ZrO₂:Ho (Pca2₁, 12.5% cation-site substitution, 3.12% of O sites vacant for charge balance), stress-free, one quasi-random Zr28Ho4O62 cell / LDA (remark: not checked against measurements; a more distorted form of the stress-free polar phase is lower) / cell parameter a 5.222 angstrom / unit-cell dimension along the b axis 5.054 angstrom / c-axis length 5.100 angstrom
layered hexagonal (held flat) GaN with Zn on 25% of the cation sites and Ge on 25% of the cation sites, stress-free, one quasi-random Ga24Zn12Ge12N48 cell / r²SCAN (remark: not checked against measurements) / cell parameter a 3.306 angstrom / c-axis length 4.766 angstrom
TiO₂ (anatase, 16 f.u.) with 2 of the Ti sites occupied by Nd and 1 of the O sites vacant, lowest arrangement found, stress-free, space group Pm, the ideal anatase cell's axes a ≤ b / LDA (remark: not checked against measurements; the anatase cell is partly reconstructed; functionals give different space groups) / lattice parameter along the a axis 3.748 angstrom / length of lattice vector b 3.793 angstrom / cell length c 9.614 angstrom / cell volume divided by the number of formula units 34.15 Å³ / max(abs(α − 90°), abs(β − 90°), abs(γ − 90°)) 1.7 deg
GaN in the NaCl (B1) structure containing 4.17% calcium and 4.17% tin on the metal sites, stress-free, one quasi-random Ga44Ca2Sn2N48 cell / r2SCAN+rVV10 (remark: not checked against measurements) / cell parameter a 4.258 angstrom
Al₀.₆₇Sc₀.₃₃N:Zn,Hf (8.33 and 8.33 cat%, respectively), layered hexagonal structure with the layers fixed flat, stress-free, one quasi-random Al24Sc16Hf4Zn4N48 cell / r2SCAN+rVV10 (remark: not checked against measurements) / cell parameter a 3.477 angstrom / c-axis length 4.372 angstrom
NbAl₃ in I4/mmm, #139, D022 structure, under a constant hydrostatic pressure of 4 GPa / PBEsol / unit-cell edge length a 3.790 angstrom / unit cell dimension c 8.485 angstrom
zinc blende GaN co-doped with 8.33% Sr and 8.33% Hf on the cation sites, stress-free, one quasi-random Ga40Sr4Hf4N48 cell / LDA (remark: not checked against measurements) / cell parameter a 4.567 angstrom
AlN:Mg,Si (8.33 and 8.33 cat%, respectively), layered hexagonal structure with the layers fixed flat, clamped to the wurtzite phase's (0001) plane at 0% biaxial strain, one quasi-random Al40Mg4Si4N48 cell / r2SCAN+rVV10 (remark: not checked against measurements) / cell parameter a 3.109 angstrom / c-axis length 4.407 angstrom
AlN in the NaCl (B1) structure containing 12.5% gallium and 12.5% lutetium on the metal sites, stress-free, one quasi-random Al36Ga6Lu6N48 cell / r²SCAN (remark: not checked against measurements) / cell parameter a 4.179 angstrom
ZnS with 8.33% cation-site Ca doping in the layered-hexagonal (h-BN-type) phase, layers held planar, stress-free, one quasi-random Zn44Ca4S48 cell / r²SCAN (remark: not checked against measurements) / cell parameter a 3.992 angstrom / c-axis length 5.970 angstrom
(Gd, F) co-doped anatase TiO₂ (1 Gd_Ti + 1 F_O in 16 f.u.), lowest arrangement found, stress-free, space group Pm, the ideal anatase cell's axes a ≤ b / PBEsol (remark: not checked against measurements; functionals give different space groups) / lattice parameter along the a axis 3.774 angstrom / length of lattice vector b 3.800 angstrom / cell length c 9.813 angstrom / cell volume divided by the number of formula units 35.18 Å³ / max(abs(α − 90°), abs(β − 90°), abs(γ − 90°)) 0.1 deg
(Lu, H) co-doped anatase TiO₂ (1 Lu_Ti + 1 H_i in 16 f.u.), lowest arrangement found, stress-free, space group Pm, the ideal anatase cell's axes a ≤ b / LDA (remark: not checked against measurements) / lattice parameter along the a axis 3.757 angstrom / length of lattice vector b 3.759 angstrom / cell length c 9.601 angstrom / cell volume divided by the number of formula units 33.89 Å³ / max(abs(α − 90°), abs(β − 90°), abs(γ − 90°)) 0.3 deg
planar-constrained layered-hexagonal Al₀.₆₇Sc₀.₃₃N:P (P on 4.17% of anion sites), stress-free, one quasi-random Al32Sc16P2N46 cell / PBEsol (remark: not checked against measurements) / cell parameter a 3.482 angstrom / c-axis length 4.273 angstrom
vacancy-compensated Zr-doped Zn₀.₆₇Mg₀.₃₃O in the layered hexagonal phase, kept flat, with 4.17% Zr and 4.17% vacancies per cation site, stress-free, one quasi-random Zn28Mg16Zr2O48 cell / r2SCAN+rVV10 (remark: not checked against measurements) / cell parameter a 3.449 angstrom / c-axis length 4.371 angstrom
rock salt AlN with B on 8.33% of the cation sites and La on 8.33% of the cation sites, stress-free, one quasi-random Al40B4La4N48 cell / LDA (remark: not checked against measurements) / cell parameter a 4.170 angstrom
zinc blende Al0.75Sc0.25N with Ca on 8.33% of the cation sites and Zr on 8.33% of the cation sites, stress-free, one quasi-random Al28Sc12Zr4Ca4N48 cell / r2SCAN+rVV10 (remark: not checked against measurements) / cell parameter a 4.611 angstrom
(Bi, Sc) co-substituted perovskite SrTiO₃ (2 Bi on Sr sites and 2 Sc on Ti sites per 8 formula units), one quasi-random cell, stress-free, space group Cc, pseudocubic axes a ≤ b ≤ c / PBEsol (remark: not checked against measurements) / lattice parameter along the a axis 3.910 angstrom / length of lattice vector b 3.955 angstrom / cell length c 3.955 angstrom / cell volume divided by the number of formula units 61.17 Å³ / ⟨B–X–B⟩ angle (B = octahedral cation, X = bridging anion) 161.5 deg / max(abs(α − 90°), abs(β − 90°), abs(γ − 90°)) 0.3 deg
Al₀.₇₅Sc₀.₂₅N:Mg,Hf (4.17 and 4.17 cat%, respectively), layered hexagonal structure with the layers fixed flat, stress-free, one quasi-random Al32Sc12Hf2Mg2N48 cell / LDA (remark: not checked against measurements) / cell parameter a 3.404 angstrom / c-axis length 4.234 angstrom
AlN in the NaCl (B1) structure containing 8.33% beryllium and 8.33% tin on the metal sites, stress-free, one quasi-random Al40Be4Sn4N48 cell / r²SCAN (remark: not checked against measurements) / cell parameter a 4.091 angstrom
Sr₅Ti₄O₁₃:Zr (Ruddlesden-Popper structure, 1 Zr in place of Ti per 2 f.u.), stress-free, space group P1, the ideal Ruddlesden-Popper cell's axes a ≤ b / PBEsol (remark: not checked against measurements) / lattice parameter along the a axis 3.904 angstrom / length of lattice vector b 3.904 angstrom / cell length c 36.120 angstrom / cell volume divided by the number of formula units 275.25 Å³ / ⟨B–X–B⟩ angle (B = octahedral cation, X = bridging anion) 172.3 deg
zinc blende AlN co-doped with 8.33% Sr and 8.33% Hf on the cation sites, stress-free, one quasi-random Al40Sr4Hf4N48 cell / PBEsol (remark: not checked against measurements) / cell parameter a 4.507 angstrom
zinc blende AlN co-doped with 25% Zn and 25% Sn on the cation sites, stress-free, one quasi-random Al24Zn12Sn12N48 cell / PBEsol (remark: not checked against measurements) / cell parameter a 4.562 angstrom
zinc blende GaN co-doped with 12.5% Zn and 12.5% Ge on the cation sites, stress-free, one quasi-random Ga36Zn6Ge6N48 cell / r²SCAN (remark: not checked against measurements) / cell parameter a 4.502 angstrom
(Y, Al) co-substituted perovskite BaTiO₃ (4 Y on Ba sites and 4 Al on Ti sites per 8 formula units), one quasi-random cell, stress-free, space group P1, pseudocubic axes a ≤ b ≤ c / PBEsol (remark: not checked against measurements) / lattice parameter along the a axis 3.828 angstrom / length of lattice vector b 3.840 angstrom / cell length c 3.898 angstrom / cell volume divided by the number of formula units 57.30 Å³
perovskite BaZrO3 with 1 Ga for Zr and 1 F for O in 8 formula units, lowest arrangement found, stress-free, space group P4, pseudocubic axes a ≤ b ≤ c / r2SCAN+rVV10 (remark: not checked against measurements) / lattice parameter along the a axis 4.159 angstrom / length of lattice vector b 4.159 angstrom / cell length c 4.198 angstrom / cell volume divided by the number of formula units 72.64 Å³ / ⟨B–X–B⟩ angle (B = octahedral cation, X = bridging anion) 176.4 deg
GaN in the NaCl (B1) structure containing 12.5% magnesium and 12.5% tin on the metal sites, stress-free, one quasi-random Ga36Mg6Sn6N48 cell / r²SCAN (remark: not checked against measurements) / cell parameter a 4.287 angstrom
ZnO with 16.7% cation-site Ca doping in the layered-hexagonal (h-BN-type) phase, layers held planar, stress-free, one quasi-random Zn40Ca8O48 cell / PBEsol (remark: not checked against measurements) / cell parameter a 3.490 angstrom / c-axis length 4.545 angstrom
perovskite-phase BaZrO₃ with 1 bismuth and 1 sodium co-substituted for barium in every 8 formula units, lowest arrangement found, stress-free, space group Pm, pseudocubic axes a ≤ b ≤ c / r2SCAN+rVV10 (remark: not checked against measurements) / lattice parameter along the a axis 4.161 angstrom / length of lattice vector b 4.187 angstrom / cell length c 4.193 angstrom / cell volume divided by the number of formula units 73.04 Å³ / ⟨B–X–B⟩ angle (B = octahedral cation, X = bridging anion) 169.6 deg / max(abs(α − 90°), abs(β − 90°), abs(γ − 90°)) 0.2 deg